## SrCu₃Ga₂ [Cmcm, No. 63]
r2SCAN results
interband imaginary permittivity ε″ at 0.5 eV: 83
interband imaginary permittivity ε″ at 0.75 eV: 41
interband imaginary permittivity ε″ at 1 eV: 34
interband imaginary permittivity ε″ at 1.25 eV: 28
interband imaginary permittivity ε″ at 1.5 eV: 27
interband imaginary permittivity ε″ at 2 eV: 16

## MgPd₅Bi [P4/mmm, No. 123]
r2SCAN results
interband imaginary permittivity ε″ at 3 eV: 11
interband imaginary permittivity ε″ at 5 eV: 4.9

## cubic Laves phase CaPd₂
r2SCAN results
interband imaginary permittivity ε″ at 3 eV: 10
interband imaginary permittivity ε″ at 5 eV: 4.5

## HfTi3 [Pmmn]
r2SCAN results
interband imaginary permittivity ε″ at 0.5 eV: 32
interband imaginary permittivity ε″ at 0.75 eV: 49
interband imaginary permittivity ε″ at 1 eV: 40
interband imaginary permittivity ε″ at 1.25 eV: 37
interband imaginary permittivity ε″ at 1.5 eV: 32
interband imaginary permittivity ε″ at 2 eV: 30

## PrIrGe [Pnma]
r2SCAN results
interband imaginary permittivity ε″ at 0.5 eV: 32
interband imaginary permittivity ε″ at 0.75 eV: 35
interband imaginary permittivity ε″ at 1 eV: 27
interband imaginary permittivity ε″ at 1.25 eV: 29
interband imaginary permittivity ε″ at 1.5 eV: 23
interband imaginary permittivity ε″ at 2 eV: 14

## ScTaRu₂ [P4/mmm, No. 123]
r2SCAN results
interband imaginary permittivity ε″ at 0.5 eV: 17
interband imaginary permittivity ε″ at 0.75 eV: 22
interband imaginary permittivity ε″ at 1 eV: 22
interband imaginary permittivity ε″ at 1.25 eV: 23
interband imaginary permittivity ε″ at 1.5 eV: 22
interband imaginary permittivity ε″ at 2 eV: 28

## LaCuZnIn [F-43m, No. 216]
r2SCAN results
interband imaginary permittivity ε″ at 0.5 eV: 3.4
interband imaginary permittivity ε″ at 0.75 eV: 7.3
interband imaginary permittivity ε″ at 1 eV: 19
interband imaginary permittivity ε″ at 1.25 eV: 36
interband imaginary permittivity ε″ at 1.5 eV: 39
interband imaginary permittivity ε″ at 2 eV: 18

## Sc₃Pd₂Ga₉ [Immm, No. 71]
r2SCAN results
interband imaginary permittivity ε″ at 3 eV: 18
interband imaginary permittivity ε″ at 5 eV: 9.7

## Sr₂Au₄Ga₃Si [P-4m2, No. 115]
r2SCAN results
interband imaginary permittivity ε″ at 0.5 eV: 63
interband imaginary permittivity ε″ at 0.75 eV: 47
interband imaginary permittivity ε″ at 1 eV: 40
interband imaginary permittivity ε″ at 1.25 eV: 31
interband imaginary permittivity ε″ at 1.5 eV: 26
interband imaginary permittivity ε″ at 2 eV: 17

## CaIrAl [Pbcm, No. 57]
r2SCAN results
interband imaginary permittivity ε″ at 0.5 eV: 59
interband imaginary permittivity ε″ at 0.75 eV: 28
interband imaginary permittivity ε″ at 1 eV: 21
interband imaginary permittivity ε″ at 1.25 eV: 22
interband imaginary permittivity ε″ at 1.5 eV: 19
interband imaginary permittivity ε″ at 2 eV: 18

## Ti₃Pt₃Al₂ [P6₃/mcm, No. 193]
r2SCAN results
interband imaginary permittivity ε″ at 3 eV: 14
interband imaginary permittivity ε″ at 5 eV: 12

## Y₃Zn₄Ga₂ [C2/m, No. 12]
r2SCAN results
interband imaginary permittivity ε″ at 0.5 eV: 65
interband imaginary permittivity ε″ at 0.75 eV: 30
interband imaginary permittivity ε″ at 1 eV: 16
interband imaginary permittivity ε″ at 1.25 eV: 21
interband imaginary permittivity ε″ at 1.5 eV: 21
interband imaginary permittivity ε″ at 2 eV: 10